Compound  System  Theory  Remark  Result
one N atom replacing one O atom in a-InGaZnO₄ at a reduced density of 5.24 g/cm³  ½N₂ and ½O₂ reservoirs, electron chemical potential at the CBM, O site with Ga/Zn/In bonds of 1.82/1.90/2.11 Å in the defect-free cell  HSE  a learned potential made the glass; not checked against measurements, and a related check on crystals missed; a single hole may be bound too weakly; one site in one model  formation energy of the defect in the 0 charge state 4.65 eV
CHCHCO adsorbed on the Ru(0001) surface  -  RPBE//rev-vdW-DF2  the same calculation in rev-vdW-DF2 missed its lab check  E_form (ref. CH₄(g), H₂O(g), H₂(g)) 4.14 eV
cyclo[CH₂CH₂CH₂CH₂CH₂CH] surface species on molybdenum (321)  -  rev-vdW-DF2  this method missed its lab check  formation energy relative to CH₄(g) and H₂(g) 3.12 eV